First-principles data

ScAsSe [I4/mmm] was studied in r2SCAN, where its elastic stiffness constant C11 equals 175 GPa, its elastic stiffness constant C12 equals 71.2 GPa, its elastic stiffness constant C13 equals 42.7 GPa, its elastic stiffness constant C33 equals 154 GPa, its elastic stiffness constant C44 equals 38.2 GPa and its elastic stiffness constant C66 equals 87.7 GPa.
CuNi3Se4 [#115] was studied in r2SCAN, where its elastic stiffness constant C11 equals 92.3 GPa, its elastic stiffness constant C12 equals 71.7 GPa, its elastic stiffness constant C13 equals 71.1 GPa, its elastic stiffness constant C33 equals 90.9 GPa, its elastic stiffness constant C44 equals 21.8 GPa and its elastic stiffness constant C66 equals 10.3 GPa.
Within r2SCAN+U, Mn3Na2O7 [#2] is found to have an elastic stiffness constant C45 of 35.9 GPa, an elastic stiffness constant C46 of -2.5 GPa and an elastic stiffness constant C56 of -0.8 GPa.
Within r2SCAN, As2HoNi4 [#136] is found to have an elastic stiffness constant C11 of 226 GPa, an elastic stiffness constant C12 of 122 GPa, an elastic stiffness constant C13 of 129 GPa, an elastic stiffness constant C33 of 265 GPa, an elastic stiffness constant C44 of 81.5 GPa and an elastic stiffness constant C66 of 80.8 GPa.
O3SrZr [#127] was studied in r2SCAN, where its elastic stiffness constant C11 equals 251 GPa, its elastic stiffness constant C12 equals 91.3 GPa, its elastic stiffness constant C13 equals 98.1 GPa, its elastic stiffness constant C33 equals 359 GPa, its elastic stiffness constant C44 equals 94.7 GPa and its elastic stiffness constant C66 equals 114 GPa.
Within r2SCAN, CeRh2Si2 [#139] is found to have an elastic stiffness constant C11 of 241 GPa, an elastic stiffness constant C12 of 104 GPa, an elastic stiffness constant C13 of 86.0 GPa, an elastic stiffness constant C33 of 211 GPa, an elastic stiffness constant C44 of 107 GPa and an elastic stiffness constant C66 of 127 GPa.
C17H13AgClN3O4S [#2] was studied in r2SCAN+rVV10, where its elastic stiffness constant C11 equals 31.0 GPa, its elastic stiffness constant C12 equals 12.1 GPa, its elastic stiffness constant C13 equals 22.2 GPa, its elastic stiffness constant C22 equals 28.4 GPa, its elastic stiffness constant C23 equals 17.7 GPa and its elastic stiffness constant C33 equals 101 GPa.
Within r2SCAN, YZrIn2 [P4/mmm] is found to have an elastic stiffness constant C11 of 107 GPa, an elastic stiffness constant C12 of 63.6 GPa, an elastic stiffness constant C13 of 62.0 GPa, an elastic stiffness constant C33 of 117 GPa, an elastic stiffness constant C44 of 66.9 GPa and an elastic stiffness constant C66 of 37.3 GPa.
Ir2Ru [#164] was studied in r2SCAN, where its elastic stiffness constant C11 equals 726 GPa, its elastic stiffness constant C12 equals 208 GPa, its elastic stiffness constant C13 equals 170 GPa, its elastic stiffness constant C33 equals 742 GPa, its elastic stiffness constant C44 equals 214 GPa and its elastic stiffness constant C14 equals -43.7 GPa.
KLiNaPS4 [#82] was studied in r2SCAN, where its elastic stiffness constant C11 equals 59.6 GPa, its elastic stiffness constant C12 equals 20.2 GPa, its elastic stiffness constant C13 equals 18.3 GPa, its elastic stiffness constant C33 equals 34.4 GPa, its elastic stiffness constant C44 equals 15.4 GPa and its elastic stiffness constant C66 equals 12.5 GPa.
Au6Pd3Ti2 [#12] was studied in r2SCAN, where its elastic stiffness constant C46 equals -1.0 GPa.
Within r2SCAN, AlSi3Sr4 [#25] is found to have an elastic stiffness constant C11 of 96.7 GPa, an elastic stiffness constant C12 of 22.8 GPa, an elastic stiffness constant C13 of 18.7 GPa, an elastic stiffness constant C22 of 81.7 GPa, an elastic stiffness constant C23 of 24.2 GPa and an elastic stiffness constant C33 of 71.8 GPa.
Ag2AlF7Ni [#74] was studied in r2SCAN+U, where its elastic stiffness constant C11 equals 143 GPa, its elastic stiffness constant C12 equals 72.7 GPa, its elastic stiffness constant C13 equals 59.3 GPa, its elastic stiffness constant C22 equals 136 GPa, its elastic stiffness constant C23 equals 70.7 GPa and its elastic stiffness constant C33 equals 112 GPa.
Within r2SCAN, CdZr [#129] is found to have an elastic stiffness constant C11 of 131 GPa, an elastic stiffness constant C12 of 50.8 GPa, an elastic stiffness constant C13 of 76.1 GPa, an elastic stiffness constant C33 of 113 GPa, an elastic stiffness constant C44 of 51.6 GPa and an elastic stiffness constant C66 of 24.1 GPa.
B2C2Tm [#127] was studied in r2SCAN, where its elastic stiffness constant C11 equals 551 GPa, its elastic stiffness constant C12 equals 236 GPa, its elastic stiffness constant C13 equals 35.1 GPa, its elastic stiffness constant C33 equals 249 GPa, its elastic stiffness constant C44 equals 92.8 GPa and its elastic stiffness constant C66 equals 182 GPa.
Within r2SCAN, Au2Cu3Y [#191] is found to have an elastic stiffness constant C11 of 192 GPa, an elastic stiffness constant C12 of 95.4 GPa, an elastic stiffness constant C13 of 92.2 GPa, an elastic stiffness constant C33 of 224 GPa and an elastic stiffness constant C44 of 38.8 GPa.
As2BaMgSr [#36] was studied in r2SCAN+rVV10, where its elastic stiffness constant C11 equals 81.6 GPa, its elastic stiffness constant C12 equals 15.8 GPa, its elastic stiffness constant C13 equals 27.7 GPa, its elastic stiffness constant C22 equals 54.2 GPa, its elastic stiffness constant C23 equals 33.9 GPa and its elastic stiffness constant C33 equals 70.4 GPa.
As2O8Pd3 [#2] was studied in r2SCAN, where its elastic stiffness constant C24 equals -8.1 GPa, its elastic stiffness constant C25 equals 15.0 GPa, its elastic stiffness constant C26 equals -64.1 GPa, its elastic stiffness constant C34 equals 21.3 GPa, its elastic stiffness constant C35 equals 24.5 GPa and its elastic stiffness constant C36 equals -9.5 GPa.
Within r2SCAN, ordered Hf2.5Ti0.5Rh2 [#123] is found to have an elastic stiffness constant C11 of 227 GPa, an elastic stiffness constant C12 of 157 GPa, an elastic stiffness constant C13 of 118 GPa, an elastic stiffness constant C33 of 256 GPa, an elastic stiffness constant C44 of 54.7 GPa and an elastic stiffness constant C66 of 62.6 GPa.
rock-salt HgTe [Fm-3m] was studied in r2SCAN+rVV10, where its elastic stiffness constant C11 equals 90.8 GPa, its elastic stiffness constant C12 equals 42.6 GPa and its elastic stiffness constant C44 equals 16.5 GPa.
Within r2SCAN, Au11PdSr [#12] is found to have an elastic stiffness constant C46 of -3.4 GPa.
Within r2SCAN+U+rVV10, Cs5FeO4 [#14] is found to have an elastic stiffness constant C46 of 0.7 GPa.
CuInSe3Zr [#63] was studied in r2SCAN, where its elastic stiffness constant C44 equals 5.9 GPa, its elastic stiffness constant C55 equals 29.0 GPa and its elastic stiffness constant C66 equals 22.9 GPa.
ErMn2Si2 [I4/mmm] was studied in r2SCAN, where its elastic stiffness constant C11 equals 216 GPa, its elastic stiffness constant C12 equals 112 GPa, its elastic stiffness constant C13 equals 76.1 GPa, its elastic stiffness constant C33 equals 235 GPa, its elastic stiffness constant C44 equals 106 GPa and its elastic stiffness constant C66 equals 123 GPa.